crystal	space group	system	theory	remark	result
cubic TaRuRhGa	F-43m, cubic	-	HSE06	-	electronic density of states near the Fermi level (within about 0.2 eV) 0.733 states/eV per atom; ⟨v_F⟩ 2.990 10⁵ m/s; elastic modulus C11 94.00 GPa; elastic modulus C12 332.5 GPa; elastic modulus C44 109.1 GPa
tetragonal VPd3Cu2	P4/mmm, tetragonal	-	HSE06	-	electronic density of states near the Fermi level (within about 0.2 eV) 0.547 states/eV per atom
ScZr3	Pmm2	on the lattice of YZr3	r2SCAN+D3(BJ)	doubtful: the average over energy may be far from the value at the Fermi level itself, and can even change the other way	electronic density of states near the Fermi level (within about 0.2 eV) 0.884 states/eV per atom; ⟨v_F⟩ 2.630 10⁵ m/s
hexagonal CaAuSb	P63mc, hexagonal	uniaxially strained by +2.4% along [1-100]	r2SCAN	-	electronic density of states near the Fermi level (within about 0.2 eV) 0.035 states/eV per atom; elastic strain energy 4.114 meV/atom; uniaxial stress (tension positive) 2.163 GPa